PbHgTe₂ in P4/mmm by MACE-MPA-0 (machine-learned potential) -> softest optical mode frequency at q = 0 (negative if unstable) 14.61 cm⁻¹
trigonal Te in P3121 by PBEsol+D3(BJ) -> softest optical mode frequency at q = 0 (negative if unstable) 83.22 cm⁻¹